First-principles data

HSE06 gives CuSbSe2O8 [Pm, No. 6] a calculated band gap of 1.23 eV.

PET-OMat-S (machine-learned potential) predicts that K2TlScBr6 [Fm-3m, No. 225] has a volume of 39.5 Å³/atom.

PET-OMat-S (machine-learned potential) predicts that ordered Ta0.5Nb0.5C [P-6m2, No. 187] (remark: without LO-TO splitting) has a top optical phonon of 655 cm-1.

PET-OMat-S (machine-learned potential) predicts that Mn2FeNi3 [Pmmm, No. 47] has a volume of 11.9 Å³/atom.

PBE gives SrCrO2 [P4/mmm] a lattice constant a of 3.976 Å, a lattice constant c of 3.478 Å, a density of 5.183 g/cm³ and a mean distance to the nearest neighbour of 2.151 Å.

CHGNet 0.3.0 (machine-learned potential) predicts that Ce2SnS5 [Pbam, No. 55] ((100) biaxial strain, ε = -0.5%) (remark: doubtful: it relaxed to a cell whose proportions differ from the given one's by over 8%) has a volume of 22.2 Å³/atom.

MACE-MPA-0 (machine-learned potential) gives Al3V3N8 [P-6, No. 174] an elastic constant C44 of 36.23 GPa, a Poisson's ratio (Hill average) of 0.371, a longitudinal speed of sound in a polycrystal of 7.626 km/s, a transverse speed of sound in a polycrystal of 3.458 km/s and an elastic Debye temperature of 495.8 K.

SevenNet-l3i5 (machine-learned potential) gives YFe3GaBi [P-6m2] (remark: not the ground state) an energy of formation of -0.01 eV/atom.

rigid-ion Morse (force field) predicts that ordered Si0.5Ge0.5O2 [I41md, No. 109] ([001] axis strained by +2%, remaining dimensions unchanged) has a lowest optical phonon at the zone centre (negative if imaginary) of 165.4 cm⁻¹.

PBE predicts that Se (selenium) [Pbam, No. 55] (remark: doubtful) has a density of states within about 0.2 eV of the Fermi level of 0.460 states/eV per atom and a mean Fermi velocity of 9.064 10⁵ m/s.

r2SCAN gives TiVGa5 [Pmc21] (+1% biaxial strain in the (010) plane) a volume of 16.0 Å³/atom.

PBEsol predicts that PdNi3Si4 [Amm2] has a lattice constant a of 3.294 Å, a lattice constant b of 6.117 Å, a lattice constant c of 9.534 Å, a density of 6.826 g/cm³ and a mean distance to the nearest neighbour of 2.345 Å.